DFT results

With r²SCAN, we obtain for LiCaAlN2 (P21/c) a formation energy of -1.23 eV per atom.

With r²SCAN+U, we obtain for NdCu3Ga4O12 (#204) a formation energy of -1.79 eV per atom.

Calculations on La3Ni4Si4 (#71) with GGA-PBEsol yield a formation energy of -0.77 eV per atom.

With r²SCAN+rVV10, we obtain for CuGePSe (#29) a formation energy of -0.21 eV per atom.